Computed values

We ran GGA-PBEsol on AlIn2P2As (No. 119) (biaxially strained by +0.8% in the (001) plane) and found that its lowest ω_opt(Γ) (< 0 if imaginary) is 57.25 cm⁻¹, its κ_l,avg (300 K) is 18.84 W m⁻¹ K⁻¹, its in-plane (⊥ c) lattice thermal conductivity at room temperature is 21.95 W m⁻¹ K⁻¹ and its direction-averaged lattice contribution to the thermal conductivity at room temperature with every element isotopically pure is 18.87 W m⁻¹ K⁻¹.

We ran r²SCAN on In3AuP2Se2 (No. 115) (with the lattice vectors of AgIn3P2Se2) and found that its lowest ω_opt(Γ) (< 0 if imaginary) is -25.77 cm⁻¹.

When NiRhLu2 (No. 123) is calculated with HSE06, the lowest ω_opt(Γ) (< 0 if imaginary) is 67.31 cm⁻¹.

We ran PET-OMat-S (machine-learned potential) on L1₂-ordered AgPt3 (uniaxial strain ε = +2% along [110]) and found that its lowest ω_opt(Γ) (< 0 if imaginary) is 102.5 cm⁻¹.

We ran r²SCAN on InAl3N4 (P3m1) and found that its lowest ω_opt(Γ) (< 0 if imaginary) is 98.72 cm⁻¹, its κ_l,avg (300 K) is 98.35 W m⁻¹ K⁻¹, its in-plane (⊥ c) lattice thermal conductivity at room temperature is 126.9 W m⁻¹ K⁻¹, its c-axis κ_lat at room temperature is 41.27 W m⁻¹ K⁻¹ and its direction-averaged lattice contribution to the thermal conductivity at room temperature with every element isotopically pure is 98.94 W m⁻¹ K⁻¹.

When ordered Ge0.1Si0.9 (No. 160) is calculated with GFN1-xTB (tight binding), the lowest ω_opt(Γ) (< 0 if imaginary) is 60.64 cm⁻¹.

When SnLiRbCl6 (No. 149) (biaxially strained by -1.6% in the (0001) plane) is calculated with GGA-PBEsol, the lowest ω_opt(Γ) (< 0 if imaginary) is 50.14 cm⁻¹.

We ran PET-MAD-S 1.6 (machine-learned potential) on Mg3TiRh4 (R-3m) and found that its lowest ω_opt(Γ) (< 0 if imaginary) is 123.0 cm⁻¹.

We ran r²SCAN+rVV10 on r-BN (No. 160) and found that its lowest ω_opt(Γ) (< 0 if imaginary) is 761.8 cm⁻¹, its κ_l,avg (300 K) is 260.1 W m⁻¹ K⁻¹ and its direction-averaged lattice contribution to the thermal conductivity at room temperature with every element isotopically pure is 324.0 W m⁻¹ K⁻¹. As measured, BN (phase not stated) has a thermal conductivity of 60 W/(m K) (ceramic, 298 to 373 K).

We ran PET-OMAD-S (machine-learned potential) on YGaO2S (P4mm) and found that its lowest ω_opt(Γ) (< 0 if imaginary) is 150.9 cm⁻¹, its κ_l,avg (300 K) is 13.70 W m⁻¹ K⁻¹, its in-plane (⊥ c) lattice thermal conductivity at room temperature is 15.92 W m⁻¹ K⁻¹, its c-axis κ_lat at room temperature is 9.267 W m⁻¹ K⁻¹ and its direction-averaged lattice contribution to the thermal conductivity at room temperature with every element isotopically pure is 13.76 W m⁻¹ K⁻¹.

When WTa2HfC4 (No. 25) is calculated with PET-OMAD-S (machine-learned potential), the lowest ω_opt(Γ) (< 0 if imaginary) is 41.55 cm⁻¹.

When CuAu-ordered AlCuSe2 (uniaxial strain ε = -0.8% along [110]) is calculated with PET-MAD-S 1.6+D3(BJ) (machine-learned potential), the lowest ω_opt(Γ) (< 0 if imaginary) is 71.55 cm⁻¹.